According to DFT-PBEsol, orthorhombic Ba$_2$SrTi$_3$O$_9$ (Amm2, orthorhombic) (+1.2% biaxial strain in the (001) plane) has a volume of 12.7 Å³/atom.